{"compound": "AgTi2", "space_group": "I4/mmm", "system": "Y_{Ti}, 1 in 18", "method": "DFT (r2SCAN)", "a-axis lattice constant [Å]": 2.969, "length of lattice vector c [Å]": 11.96, "mean dopant-site bond length (CN = 12) [Å]": 2.983, "volume change per atom [%]": 2.863}
{"compound": "zirconium diselenide (ZrSe2)", "space_group": "C2/m", "system": "Bi_{Se}, 1 in 24", "method": "r²SCAN+D3(BJ)", "a-axis lattice constant [Å]": 6.559, "b-axis length [Å]": 3.777, "length of lattice vector c [Å]": 6.761, "mean dopant-site bond length (CN = 3) [Å]": 3.059, "volume change per atom [%]": 0.711}
{"compound": "MgNi", "space_group": "P63/mmc", "method": "DFT (r2SCAN)", "a-axis lattice constant [Å]": 4.994, "length of lattice vector c [Å]": 7.922}
{"compound": "Cu2SrO4", "space_group": "I41/a", "system": "Pt_{Cu}, 1 in 8", "method": "hybrid DFT (HSE06)", "a-axis lattice constant [Å]": 5.998, "length of lattice vector c [Å]": 9.508, "mean dopant-site bond length (CN = 4) [Å]": 1.936, "volume change per atom [%]": 2.046}
{"compound": "MoW2Ta3", "system": "(100)-cut slab, about 8 Å thick (on the ordered crystal's own axes)", "method": "DFT-PBEsol", "a-axis lattice constant [Å]": 4.527, "b-axis length [Å]": 7.800, "avg. NN distance rNN [Å]": 2.621, "distance between the outermost atomic planes [Å]": 7.065}
{"compound": "TiSn2PtS8", "space_group": "P-3m1", "method": "r²SCAN+D3(BJ)", "a-axis lattice constant [Å]": 3.572, "length of lattice vector c [Å]": 22.81}
{"compound": "Sn3InCuAu", "space_group": "P3m1", "system": "Ga_{Sn} (site 4 of 6), 1 in 18", "method": "DFT (r2SCAN)", "a-axis lattice constant [Å]": 4.402, "length of lattice vector c [Å]": 16.54, "mean dopant-site bond length (CN = 3) [Å]": 2.604, "volume change per atom [%]": -1.153}
{"compound": "La6NiSn2", "space_group": "Fm-3m", "system": "Cu substituting for Ni, 1 in 4", "method": "DFT (r2SCAN)", "a-axis lattice constant [Å]": 10.39, "mean dopant-site bond length (CN = 6) [Å]": 2.727, "volume change per atom [%]": 0.299}
{"compound": "Ga6P5Sb", "space_group": "Cm", "method": "DFT (r2SCAN)", "a-axis lattice constant [Å]": 6.798, "b-axis length [Å]": 11.78, "length of lattice vector c [Å]": 6.865}
{"compound": "Sn2CaSe3", "space_group": "C2/m", "method": "DFT-PBEsol", "a-axis lattice constant [Å]": 7.255, "b-axis length [Å]": 12.67, "length of lattice vector c [Å]": 4.203}
{"compound": "NaLaNiWO6", "space_group": "P21/m", "system": "Mn substituting for Na, 1 in 4", "method": "DFT (r2SCAN)", "a-axis lattice constant [Å]": 5.495, "b-axis length [Å]": 5.507, "length of lattice vector c [Å]": 7.804, "mean dopant-site bond length (CN = 7) [Å]": 2.448, "volume change per atom [%]": -0.284}
{"compound": "Sc5SiTe4", "space_group": "I4/m", "system": "Al substituting for Si, 1 in 4", "method": "DFT (r2SCAN)", "a-axis lattice constant [Å]": 9.247, "length of lattice vector c [Å]": 5.792, "mean dopant-site bond length (CN = 6) [Å]": 2.807, "volume change per atom [%]": 0.418}
{"compound": "CrPdAs", "space_group": "Pnma", "method": "DFT-PBEsol", "a-axis lattice constant [Å]": 6.242, "b-axis length [Å]": 3.775, "length of lattice vector c [Å]": 7.544, "calculated density [g/cm3]": 8.719, "avg. NN distance rNN [Å]": 2.455, "minimum nearest-neighbour distance [Å]": 2.407}
{"compound": "ordered Cd0.5Zn0.5S", "space_group": "Cm", "method": "hybrid DFT (HSE06)", "a-axis lattice constant [Å]": 13.23, "b-axis length [Å]": 3.977, "length of lattice vector c [Å]": 6.959, "calculated density [g/cm3]": 4.453, "avg. NN distance rNN [Å]": 2.399, "conventional unit cell angle β [degrees]": 99.71}
{"compound": "K5AuBi2", "space_group": "R-3m", "system": "Cs substituting for K (next to 6 Bi and 8 K), 1 in 20", "method": "hybrid DFT (HSE06)", "a-axis lattice constant [Å]": 6.082, "length of lattice vector c [Å]": 29.69, "mean dopant-site bond length (CN = 14) [Å]": 4.005, "volume change per atom [%]": 1.174}
{"compound": "Au3F8", "space_group": "P21/c", "system": "O_{F} (site 1 of 4), 6.25% O", "method": "r²SCAN+D3(BJ)", "remark": "doubtful: two programs disagree under rVV10", "a-axis lattice constant [Å]": 5.178, "length of lattice vector c [Å]": 7.614}
{"compound": "Tl2SrO2", "space_group": "R-3m", "system": "Hg_{Tl}, 1 in 14", "method": "r²SCAN+D3(BJ)", "a-axis lattice constant [Å]": 3.605, "length of lattice vector c [Å]": 27.27, "mean dopant-site bond length (CN = 3) [Å]": 2.514, "volume change per atom [%]": -0.977}
{"compound": "Ni3Pt3Hf2", "space_group": "Pmmm", "method": "DFT (r2SCAN)", "a-axis lattice constant [Å]": 3.851, "b-axis length [Å]": 3.894, "length of lattice vector c [Å]": 7.676, "calculated density [g/cm3]": 16.14, "avg. NN distance rNN [Å]": 2.689, "average distance between Hf and its 12 nearest neighbours [Å]": 2.730}
{"compound": "Hf7TiC2N2", "space_group": "Pmm2", "system": "Zr substituting for Hf (site 4 of 5), 1 in 21", "method": "DFT (r2SCAN)", "a-axis lattice constant [Å]": 3.273, "b-axis length [Å]": 7.608, "length of lattice vector c [Å]": 7.465, "mean dopant-site bond length (CN = 3) [Å]": 2.242, "volume change per atom [%]": 0.237}
{"compound": "La2MnPt9", "space_group": "P4/mmm", "method": "DFT-PBEsol", "a-axis lattice constant [Å]": 4.094, "length of lattice vector c [Å]": 12.13}
{"compound": "Ga7InP5As3", "space_group": "Pm", "system": "C_{P} (site 1 of 5), 1 in 10", "method": "DFT (r2SCAN)", "a-axis lattice constant [Å]": 6.774, "b-axis length [Å]": 3.895, "length of lattice vector c [Å]": 13.04, "mean dopant-site bond length (CN = 4) [Å]": 2.062, "volume change per atom [%]": -2.933}
{"compound": "GaNi6Ta", "space_group": "P4/mmm", "system": "W_{Ta}, 1 in 4", "method": "DFT (r2SCAN)", "a-axis lattice constant [Å]": 3.591, "length of lattice vector c [Å]": 7.113, "mean dopant-site bond length (CN = 12) [Å]": 2.516, "volume change per atom [%]": -0.385}
{"compound": "Ba4SnF10", "space_group": "I4/m", "method": "DFT (r2SCAN)", "a-axis lattice constant [Å]": 9.660, "length of lattice vector c [Å]": 6.116, "calculated density [g/cm3]": 4.993, "avg. NN distance rNN [Å]": 2.601, "minimum nearest-neighbour distance [Å]": 2.561}
{"compound": "Cu5Sb", "space_group": "C2/m", "measured": "Cu5Sb (horsfordite): density = 8.81 g/cm³", "method": "DFT (r2SCAN)", "a-axis lattice constant [Å]": 8.186, "b-axis length [Å]": 3.758, "length of lattice vector c [Å]": 5.470, "calculated density [g/cm3]": 9.066, "avg. NN distance rNN [Å]": 2.528, "conventional unit cell angle β [degrees]": 106.9}